DFT results

crystal  system  method  remark  initial-state O 1s binding-energy shift (relative to its element's mean in the defect-free film) [eV]  initial-state O 1s binding-energy shift (relative to the same atom without the defect) [eV]
am-Ga2O3  O atom (bonded to 3 Ga; 3.08 Å from the defect) at an O vacancy holding one H (charge +1; as H on metal; the missing O was bonded to 4 Ga; nearest metals Ga at 1.8 Å, Ga at 2.1 Å, Ga at 2.2 Å, Ga at 2.3 Å and Ga at 3.4 Å)  r2SCAN  not checked against measurements; a learned potential made the glass; without the cell's charged background, about 0.2 eV higher per unit of positive charge; with the core hole its sign may differ  0.42  0.17
amorphous InGaZnO4  O atom (bonded to 1 In, 1 Ga and 1 Zn; 3.38 Å from the defect) at an O vacancy (charge 0; the missing O was bonded to 1 In and 2 Ga; nearest metals Ga at 1.9 Å, In at 2.2 Å, Ga at 3.0 Å, In at 3.0 Å and Zn at 3.5 Å)  r2SCAN  not checked against measurements; a learned potential made the glass; includes a lasting rearrangement of the glass; with the core hole its sign may differ  -0.20  0.05
amorphous oxide with a metal composition of In:Ga:Zn = 1:3:6  O atom (bonded to 1 In, 1 Ga and 2 Zn; 2.63 Å from the defect) at an O vacancy holding one H (charge +1; as H on metal; the missing O was bonded to 1 Ga and 3 Zn; nearest metals Ga at 1.7 Å, Zn at 2.1 Å, Zn at 2.4 Å, Zn at 2.8 Å and Zn at 3.3 Å)  r2SCAN  not checked against measurements; a learned potential made the glass; without the cell's charged background, about 0.2 eV higher per unit of positive charge; with the core hole its sign may differ  0.40  0.32
amorphous InGaO_x (In/Ga = 2/1)  O atom (bonded to 3 In and 1 Ga; 3.88 Å from the defect) at an O vacancy holding two H (charge 0; as two H on metals; the missing O was bonded to 4 In; nearest metals In at 2.1 Å, In at 2.2 Å, In at 2.6 Å, In at 2.6 Å and In at 3.5 Å)  r2SCAN  not checked against measurements; a learned potential made the glass; with the core hole its sign may differ  0.89  0.33
amorphous InGaO_x (In/Ga = 1/5)  O atom (bonded to 2 In and 2 Ga; to 1 In and 2 Ga without the defect; 2.42 Å from the defect) at interstitial H (charge -1; as H on metal; nearest metals Ga at 1.7 Å, Ga at 1.8 Å, Ga at 2.3 Å, Ga at 2.8 Å and In at 3.3 Å)  r2SCAN  not checked against measurements; a learned potential made the glass; usually not the lowest form at this charge; without the cell's charged background, about 0.2 eV higher per unit of positive charge; with the core hole its sign may differ  -0.32  -0.05
amorphous oxide with a metal composition of In:Ga:Zn = 1:1:2  O atom (bonded to 2 In and 1 Zn; 3.79 Å from the defect) at an O vacancy holding one H (charge -1; as H on metal; the missing O was bonded to 1 In and 2 Zn; nearest metals Zn at 1.9 Å, Zn at 2.3 Å, Zn at 2.9 Å, In at 2.9 Å and Zn at 3.3 Å)  r2SCAN  not checked against measurements; a learned potential made the glass; it may ionize in a larger cell; metals trap two of the electrons, and in HSE06 such forms are almost never as stable as charge +1; includes a lasting rearrangement of the glass; without the cell's charged background, about 0.2 eV higher per unit of positive charge; with the core hole its sign may differ  -0.64  -0.20
amorphous oxide with a metal composition of In:Ga:Zn = 1:3:2  O atom (bonded to 1 In, 1 Ga and 1 Zn; 2.96 Å from the defect) at an O vacancy (charge +2; the missing O was bonded to 2 In, 1 Ga and 1 Zn; nearest metals Ga at 2.1 Å, In at 2.3 Å, Zn at 2.5 Å, In at 2.7 Å and Ga at 3.6 Å)  r2SCAN  not checked against measurements; a learned potential made the glass; includes a lasting rearrangement of the glass; without the cell's charged background, about 0.2 eV higher per unit of positive charge; with the core hole its sign may differ  -0.31  -0.25
amorphous InGaO_x (In/Ga = 1/2)  O atom (bonded to 2 In and 1 Ga; 3.79 Å from the defect) at interstitial H (charge -1; as H on metal; nearest metals In at 1.8 Å, In at 2.0 Å, Ga at 2.8 Å, In at 3.0 Å and In at 3.6 Å)  r2SCAN  not checked against measurements; a learned potential made the glass; usually not the lowest form at this charge; includes a lasting rearrangement of the glass; without the cell's charged background, about 0.2 eV higher per unit of positive charge; with the core hole its sign may differ  0.15  -0.07
amorphous oxide with a metal composition of In:Ga:Zn = 2:1:1  O atom (bonded to 4 In; 3.88 Å from the defect) at interstitial H (charge -1; as a hydroxyl; nearest metals In at 2.5 Å, Zn at 2.5 Å, In at 2.6 Å, In at 2.6 Å and Zn at 2.7 Å)  r2SCAN  not checked against measurements; a learned potential made the glass; metals trap two of the electrons, and in HSE06 such forms are almost never as stable as charge +1; without the cell's charged background, about 0.2 eV higher per unit of positive charge; with the core hole its sign may differ  -0.11  -0.11
amorphous InGaO_x (In/Ga = 3/1)  O atom (bonded to 2 In and 1 Ga; 3.11 Å from the defect) at interstitial H (charge -1; as a hydroxyl; nearest metals Ga at 2.5 Å, In at 2.6 Å, In at 2.9 Å, Ga at 3.0 Å and In at 3.1 Å)  r2SCAN  not checked against measurements; a learned potential made the glass; metals trap two of the electrons, and in HSE06 such forms are almost never as stable as charge +1; without the cell's charged background, about 0.2 eV higher per unit of positive charge; with the core hole its sign may differ  -0.30  -0.19
amorphous GaZnO_x (Ga/Zn = 1/1)  O atom (bonded to 3 Ga; 2.89 Å from the defect) at interstitial H (charge +1; as a hydroxyl; nearest metals Ga at 2.2 Å, Zn at 2.4 Å, Zn at 2.5 Å, Zn at 2.6 Å and Ga at 2.7 Å)  r2SCAN  not checked against measurements; a learned potential made the glass; without the cell's charged background, about 0.2 eV higher per unit of positive charge; with the core hole its sign may differ  0.77  0.11
amorphous GaZnO_x (Ga/Zn = 1/2)  O atom (bonded to 2 Ga and 2 Zn; to 2 Ga and 1 Zn without the defect; 2.66 Å from the defect) at an O vacancy holding two H (charge 0; as two H on metals; the missing O was bonded to 2 Ga and 1 Zn; nearest metals Ga at 1.8 Å, Zn at 2.0 Å, Zn at 2.5 Å, Zn at 2.6 Å and Zn at 3.5 Å)  r2SCAN  not checked against measurements; a learned potential made the glass; includes a lasting rearrangement of the glass; with the core hole its sign may differ  0.12  -0.27